First-principles data

## Ta3V2N5 (P-6m2), neutral N vacancy (site 3 of 3), 40-atom cell, from the pure elements
rev-vdW-DF2 results
remark: doubtful: it includes the strain energy of another functional's geometry
defect formation energy: 5.1 eV

## Al3 Sn1 V12 (Pmmm, #47), neutral Va_{V} (site 1 of 5), 32-atom simulation cell, with respect to the elemental phases
LDA results
remark: doubtful: it includes the strain energy of another functional's geometry
defect formation energy: 2.7 eV

## In1 N8 Sc1 Y6 (P2/m, #10), neutral Va_{Y} (site 4 of 4), 32-atom simulation cell, with respect to the elemental phases
r²SCAN results
defect formation energy: 9.7 eV

## Ag1 Pd1 Zr1 (P63/mmc, #194), neutral Ag_{Pd}, 36-atom simulation cell, with respect to the elemental phases
PET-OMat-S (machine-learned potential) results
remark: doubtful: the cell's symmetry or starting geometry may have kept it from a lower structure
defect formation energy: 1.3 eV

## ordered NbAs0.125P0.875 (Cmm2, #35), neutral As_{P} (site 4 of 4), 32-atom simulation cell, with respect to the elemental phases
MACE-MPA-0 (machine-learned potential) results
defect formation energy: 0.7 eV

## ordered PbS0.75Se0.25 (P2/m, #10), neutral Va_{S} (site 1 of 3), 32-atom simulation cell, with respect to the elemental phases
SCAN+rVV10 results
remark: doubtful: it includes the strain energy of another functional's geometry
defect formation energy: 2.3 eV

## Ba2 Ir1 O4 (P4/mmm, #123), neutral Va_{O}, 28-atom simulation cell, with respect to the elemental phases
HSE06 results
remark: not the ground state; doubtful: it includes the strain energy of another functional's geometry
defect formation energy: 3.3 eV

## sodium fluorotitanate (Na2TiF6) (P-31m, #162), neutral Va_{F}, 27-atom simulation cell, with respect to the elemental phases
HSE06 results
remark: doubtful: it includes the strain energy of another functional's geometry
defect formation energy: 5.1 eV

## Ga3 V1 Zn3 (R-3m, #166), neutral Va_{V}, 28-atom simulation cell, with respect to the elemental phases
HSE06 results
remark: doubtful: it includes the strain energy of another functional's geometry
defect formation energy: 2.5 eV

## Ti4AlGeC2 (P-6m2), neutral Al vacancy, 32-atom cell, from the pure elements
r2SCAN+rVV10 results
remark: doubtful: it includes the strain energy of another functional's geometry
defect formation energy: 3.3 eV

## SrMg2Au4Al (R-3m), neutral Al interstitial, 32-atom cell, from the pure elements
r²SCAN results
defect formation energy: 0.3 eV

## ordered GaSe0.75S0.25 (Pmn21, #31), neutral Va_{Ga} (site 4 of 4), 32-atom simulation cell, with respect to the elemental phases
HSE06+D3(BJ) results
remark: doubtful: it includes the strain energy of another functional's geometry
defect formation energy: 3.2 eV

## In1 Pd4 Sr1 (F-43m, #216), neutral Pd_{In}, 24-atom simulation cell, with respect to the elemental phases
PBEsol results
defect formation energy: 1.4 eV

## As1 Li1 Sn1 (R-3m, #166), neutral Va_{Sn}, 24-atom simulation cell, with respect to the elemental phases
PBEsol results
remark: doubtful
defect formation energy: 1.6 eV

## Ga3AlP2As2 (Pm), neutral Li interstitial, 32-atom cell, from the pure elements
LDA results
remark: doubtful: it includes the strain energy of another functional's geometry
defect formation energy: 0.3 eV

## Al1 Ga3 P3 Sb1 (Pmm2, #25), neutral P_{i}, 32-atom simulation cell, with respect to the elemental phases
r2SCAN+SOC results
defect formation energy: 3.3 eV

## Al1 In2 N3 (Cm, #8), neutral Cu_{i}, 36-atom simulation cell, with respect to the elemental phases
PBEsol results
defect formation energy: 3.5 eV

## copper(II) selenate (CuSeO4) (C2/c, #15), neutral Va_{Cu}, 36-atom simulation cell, with respect to the elemental phases
HSE06 results
remark: doubtful: it includes the strain energy of another functional's geometry
defect formation energy: 6.3 eV

## Bi3 Y4 (I-43d, #220), neutral Bi_{Y}, 28-atom cell, Y-rich growth conditions
LAK results
remark: doubtful: it includes the strain energy of another functional's geometry
defect formation energy: 3.3 eV

## In2AlAs3 (P63mc), neutral In interstitial, 36-atom cell, from the pure elements
PET-OMAD-S (machine-learned potential) results
defect formation energy: 2.0 eV

## LaCu4Al8 (Immm), neutral Cu vacancy, 26-atom cell, from the pure elements
HSE06 results
remark: doubtful: it includes the strain energy of another functional's geometry
defect formation energy: 1.0 eV

## InGa7P8 (Amm2), neutral P vacancy (site 3 of 4), 32-atom cell, from the pure elements
LDA results
remark: doubtful: it includes the strain energy of another functional's geometry
defect formation energy: 3.5 eV

## In4 Pt3 (R-3m, #166), neutral Pt_{i}, 28-atom cell, In-rich growth conditions
rVV10 results
remark: doubtful: it includes the strain energy of another functional's geometry
defect formation energy: 1.7 eV

## Hg3 Se4 Tl2 (C2/c, #15), neutral Va_{Tl}, 36-atom simulation cell, with respect to the elemental phases
optB88-vdW results
remark: doubtful: it includes the strain energy of another functional's geometry
defect formation energy: 1.8 eV

## Ge1 Mo3 Nb3 Sn1 (R3, #146), neutral Ge_{Mo}, 32-atom simulation cell, with respect to the elemental phases
PBEsol results
defect formation energy: 1.4 eV

## In5 Sb3 Sn1 Te1 (P1, #1), neutral Sb_{In} (site 4 of 5), 30-atom simulation cell, with respect to the elemental phases
PBEsol results
defect formation energy: 1.0 eV

## Ba4Sc3O10 (I4/mmm), neutral Sc vacancy (site 2 of 2), 34-atom cell, from the pure elements
r²SCAN results
defect formation energy: 15.5 eV

## Ga1 In2 N3 (C2221, #20), neutral Va_{Ga}, 24-atom simulation cell, with respect to the elemental phases
HSE06 results
remark: doubtful: it includes the strain energy of another functional's geometry
defect formation energy: 7.7 eV

## ZnSe (R3m), neutral Se vacancy (site 4 of 4), 32-atom cell, Se-rich
LDA results
remark: doubtful: it includes the strain energy of another functional's geometry
defect formation energy: 3.9 eV

## As5 B2 Ga2 In1 (Cm, #8), neutral In_{i}, 30-atom simulation cell, with respect to the elemental phases
PET-OMat-S (machine-learned potential) results
defect formation energy: 1.2 eV

## Al7 Au1 La2 (P4mm, #99), neutral Va_{La} (next to 16 Al), 40-atom simulation cell, with respect to the elemental phases
HSE06 results
remark: doubtful: it includes the strain energy of another functional's geometry
defect formation energy: 3.8 eV

## Ca3 Mg1 Pd8 (P1, #1), neutral Va_{Ca} (next to 4 Ca and 12 Pd), 36-atom simulation cell, with respect to the elemental phases
MACE-MPA-0 (machine-learned potential) results
defect formation energy: 2.5 eV